{"compound": "Pt₈Ge₃Si₅", "space_group": "Pm, No. 6", "system": "[100] axis strained uniaxially by +1%", "method": "PET-OMAD-S (machine-learned potential)", "mean atomic volume [A^3/atom]": 15.4}